Simulation summary

SrCa5O6 in C2/m, temperature: 600, mass of: Sr, mass: 40.1; Boltzmann equation in the hybrid HSE06, with Sr's mass set to 40.1; direction-averaged lattice thermal conductivity κ_lat at 600 K from the HSE06 phonon BTE with one element's atomic mass altered 5.70 W m⁻¹ K⁻¹; lattice thermal conductivity along the most conductive direction at 600 K from the Boltzmann transport equation (HSE06, atomic mass of one element changed) 6.12 W m⁻¹ K⁻¹; lattice thermal conductivity along the least conductive direction at 600 K (BTE, HSE06, atomic mass of one element changed) 5.28 W m⁻¹ K⁻¹; κL,max/κL,min at 600 K (HSE06 phonon BTE, mass of one element altered) 1.16; directionally averaged lattice thermal conductivity of the isotopically pure crystal at 600 K from the Boltzmann transport equation using HSE06, with an altered atomic mass for one element 5.72 W m⁻¹ K⁻¹; average phonon linewidth-to-frequency ratio at 600 K from the HSE06 Boltzmann transport equation with the mass of one element altered 4.84 %